uncovered (111) face of aluminum, Si atom (in Cl2HSi; bonded to H and 2 Cl, and to Al of the surface) of reacted SiHCl3 (split into Cl2HSi (on Al) and Cl (on Al)), adsorbed at a surface density of 0.91 × 10¹⁴ per cm²; r2SCAN+rVV10 (remark: other products may be lower); internuclear distance of the silicon-hydrogen bond: 1.48 Å; shortest Si–Cl bond: 2.08 Å; longest Si-Cl bond distance: 2.19 Å; Si–Al(surf) bond length: 2.49 Å; vertical distance above the highest heavy atom of the adsorbate-free surface: 2.6 Å
bare Ir(111), Si atom (bonded to 2 H and 2 N) of intact adsorbed SiH2(NEt2)2, coverage 0.63 per nm²; r2SCAN+rVV10 (remark: at best metastable, as a reacted form is lower); internuclear distance of the silicon-hydrogen bond: 1.48 Å; shortest Si–N bond: 1.73 Å; longest Si-N bond distance: 1.75 Å; vertical distance above the highest heavy atom of the adsorbate-free surface: 4.5 Å
α-cristobalite SiO2(101) with 4.9 single silanols per nm², Si atom (in ClH3NSi; bonded to H, N and Cl, and to O of the surface) of the adsorbed product of the step O-SiHCl2* + NH3 → O-SiHCl(NH2)* + HCl (earlier: SiHCl3 binds at O-H and loses Cl as HCl), coverage 0.61 per nm²; r2SCAN+rVV10 (remark: the product may have lower forms); internuclear distance of the silicon-hydrogen bond: 1.47 Å; internuclear distance of the silicon-nitrogen bond: 1.72 Å; internuclear distance of the silicon-chlorine bond: 2.06 Å; Si–O(surf) bond length: 1.61 Å; vertical distance above the highest heavy atom of the adsorbate-free surface: 1.5 Å
bare silicon (111) in the adatom and rest-atom (2×2) reconstruction, surface Si atom (bonded to H and 3 Si; 1.1 Å below the adsorbate-free surface's top heavy atom) beside reacted HBr (split into Br (on Si) and H (on Si)), adsorbed at a surface density of 0.65 × 10¹⁴ per cm²; r2SCAN+rVV10 (remark: the real surface's full reconstruction is left out; other products may be lower); internuclear distance of the silicon-hydrogen bond: 1.49 Å; d(Si–Si): 2.34 Å